compound & space group & case & theory & remark & result \\
\hline
Pt$_3$Ag$_7$ & - & film with its surfaces parallel to the (110) planes, ~9 Å thick ({111} of the parent cubic lattice), outermost Ag replaced by Hg & DFT (LDA) & doubtful & density of states within about 0.2 eV of the Fermi level 0.511 states/eV per atom \\
Ti$_2$WB$_2$ & - & film with its surfaces parallel to the (100) planes, ~9 Å thick, indexed on the ordered crystal's axes, outermost Ti replaced by Sc & SG4 & - & density of states within about 0.2 eV of the Fermi level 0.626 states/eV per atom \\
Co$_2$AgCu$_2$Al$_5$ & Cm & - & HSE12s & - & density of states within about 0.2 eV of the Fermi level 0.235 states/eV per atom \\
TaPt$_3$Ni & C2/c & (001) face, 8.9 Å thick film & DFT (PBEsol) & - & density of states within about 0.2 eV of the Fermi level 1.025 states/eV per atom \\
plutonium (Pu) & Fddd & (010) face, 9.7 Å thick film & optB86b-vdW & - & density of states within about 0.2 eV of the Fermi level 2.790 states/eV per atom \\
MgMn$_2$Rh$_3$ & P4/mmm & (110) face, 8.5 Å thick film & DFT (r2SCAN) & - & density of states within about 0.2 eV of the Fermi level 0.945 states/eV per atom; spin polarisation near the Fermi level 36.48 %; largest spin moment on one atom 4.152 μB \\
CaYSeS & R3m & (11$\bar{2}$0) face, 7.9 Å thick film & DFT (r2SCAN) & - & density of states within about 0.2 eV of the Fermi level 0.539 states/eV per atom \\
Hf$_2$Ni$_4$ZnAl & P$\bar{3}$m1 & - & hybrid DFT (HSE06) & - & density of states within about 0.2 eV of the Fermi level 0.515 states/eV per atom \\